Computed values

Calculations on trigonal KLaSe₂ (space group P3̄m1, no. 164) with PBEsol yield an energy of formation of -1.74 eV/atom. With LDA, we obtain for tetragonal NbTi₃ (space group I4/mmm, no. 139) an energy of formation of 0.08 eV/atom. Calculations on monoclinic PbCd₃Se₂Te₂ (space group Cm, no. 8) with LDA yield an energy of formation of -0.37 eV/atom. Calculations on trigonal La₂SeSHF (space group P3m1, no. 156) (1 + 1 superlattice) with SevenNet-l3i5 (machine-learned potential) yield an energy of formation of -2.31 eV/atom. With HSE06, we obtain for ZrTa (space group P4/nmm) an energy of formation of 0.11 eV/atom. With optB88-vdW, we obtain for chalcopyrite-ordered InGaAs₂ (remark: doubtful: it includes the strain energy of another functional's geometry) an energy of formation of -0.26 eV/atom. Calculations on rhombohedral MgZnS₂ (space group R3̄m, no. 166) with HSE06 yield an energy of formation of -0.96 eV/atom. Calculations on Nb3Rh2Pt (space group P4/mmm) with OFR2 yield an energy of formation of -0.51 eV/atom. With HSE06, we obtain for cubic MnPb₄ (space group Im3̄m, no. 229) an energy of formation of 0.16 eV/atom. Calculations on Al3CuNi2 (space group Imma) with HSE06 yield an energy of formation of -0.42 eV/atom. Calculations on ScInBiO2 (space group I4mm) with vdW-DF (remark: doubtful: it includes the strain energy of another functional's geometry) yield an energy of formation of -1.81 eV/atom. With BLYP, we obtain for monoclinic Na₃RbAg₂Bi₂ (space group Pm, no. 6) an energy of formation of -0.36 eV/atom. Calculations on monoclinic LaNbSe₄ (space group C2/c, no. 15) with AM05 (remark: doubtful: it includes the strain energy of another functional's geometry) yield an energy of formation of -1.14 eV/atom. Calculations on orthorhombic Cs₂InGaH₄ (space group Amm2, no. 38) with LDA yield an energy of formation of -0.29 eV/atom. With PBEsol, we obtain for Mg2CdZnO4 (space group R3m) an energy of formation of -1.96 eV/atom. With r2SCAN, we obtain for Zn2Ga2Sn2BiSb5 (space group C2) an energy of formation of -0.09 eV/atom. Calculations on zinc-blende SiGe (space group F-43m) with r2SCAN yield an energy of formation of 0.02 eV/atom. With BLYP, we obtain for YSb (space group P63/mmc) (remark: doubtful: it relaxed to a cell whose proportions differ from the given one's by over 8%) an energy of formation of -1.04 eV/atom. In experiments on YSb (NaCl type, Fm-3m), the formation enthalpy is -50 kcal/mol, or -1.08 eV/atom. With PET-OMat-S (machine-learned potential), we obtain for tetragonal CaScSb (space group P4/nmm, no. 129) an energy of formation of -0.80 eV/atom. With r2SCAN, we obtain for rhombohedral In₄GaAs₂Bi₃ (space group R3m, no. 160) an energy of formation of -0.15 eV/atom. With r²SCAN+D3(BJ), we obtain for CuCdVO4 (space group Cmcm) an energy of formation of -1.78 eV/atom. With WC, we obtain for orthorhombic Fe₂Ni (space group Cmmm, no. 65) (remark: doubtful: it includes the strain energy of another functional's geometry) an energy of formation of 0.01 eV/atom. With r2SCAN, we obtain for CaMg2S3 (space group P-3m1) an energy of formation of -1.91 eV/atom. With HSE06, we obtain for orthorhombic Mg₂Mn₂SiGe (space group Imma, no. 74) (remark: not the ground state) an energy of formation of -0.18 eV/atom.